DFT results

## tetragonal Ca2Sn2SeS3 in I4/mmm
DFT (r2SCAN) results
a-axis length: 5.827 Å
c lattice constant: 11.64 Å
density: 4.141 g cm⁻³
mean nearest-neighbor separation: 2.883 Å

## chalcopyrite CdSnAs2 in I-42d, -1.5% biaxial strain in the (001) plane
DFT-PBEsol results
strain energy per atom: 2.821 meV atom⁻¹
mean in-plane stress (negative in compression): -1.029 GPa

## trigonal Ru6PtNi2 in P-3m1
AM05 results
theoretical bandgap: 0.00 eV

## As2S2Se in R3m, on the lattice of Sb2S2Se
vdW-DF results
theoretical lowest direct bandgap: 0.566 eV

## monoclinic Ba2Al3GaSe8 in Pm
vdW-DF-C09 results
remark: doubtful: it includes the strain energy of another functional's geometry
formation energy: -1.32 eV per atom

## trigonal V2Pt3S4Se6 in P3m1
HSE06+D3(BJ) results
theoretical bandgap: 0.00 eV

## orthorhombic BaAlCuS3 in Cmcm
MACE-MPA-0 (machine-learned potential) results
formation energy: -1.13 eV per atom

## triclinic C12H10Cl2ZnN2O4 in P-1, cell parameters taken from C12H10Cl2HgN2O4
DSH results
theoretical lowest direct bandgap: 6.120 eV

## Ce2CuO4 in I4/mmm
DFT (r2SCAN) results
atomic volume: 13.4 Å3/atom

## tetragonal Ta2Co2Al in P4/mbm, +3% biaxial strain in (001), no Poisson relaxation
DFT (LDA) results
mean in-plane stress (negative in compression): 13.10 GPa

## tetragonal MgAg2HfSe4 in I-4
PET-OMat-S (machine-learned potential) results
C44: 14.52 GPa
Poisson's ratio (Hill): 0.384
vL (polycrystal): 3.327 km/s
transverse sound velocity vt of the polycrystalline aggregate: 1.444 km/s
ΘD (elastic): 160.2 K

## tetragonal NiTe in I4/m
SevenNet-l3i5 (machine-learned potential) results
shear modulus (VRH average): 18.95 GPa
Hill-averaged Young's modulus: 52.56 GPa
C11: 87.98 GPa
C12: 73.34 GPa
C13: 59.16 GPa
C33: 145.8 GPa